Simulation summary

Ba8PtN2 (C2/c) by r2SCAN+rVV10 → electrons outside the atoms per formula unit 0.29
BiZr₇ (Fm3̄m, #225) by DFT-r2SCAN → electrons outside the atoms per formula unit 0.02
ZnZr₂Sc (P4mm, #99) by DFT-r2SCAN → electrons outside the atoms per formula unit 0.12
RhZr₃ (P4/mmm, #123) by DFT-r2SCAN → electrons outside the atoms per formula unit 0.11
AlZr₂Mg (P4/mmm, #123) by DFT-r2SCAN → electrons outside the atoms per formula unit 0.10
Y₈Sr (Fmmm, #69) by DFT-r2SCAN → electrons outside the atoms per formula unit 0.74
Fe₃Ti₅ (P4/mmm, #123) by DFT-r2SCAN → electrons outside the atoms per formula unit 0.19
PdY₃O (Cmcm, #63) by DFT-r2SCAN → electrons outside the atoms per formula unit 0.15
TiZrMg (P4/nmm, #129) by DFT-r2SCAN → electrons outside the atoms per formula unit 0.07
Ti₃Zr₄ (P6₃/m, #176) by DFT-r2SCAN → electrons outside the atoms per formula unit 0.03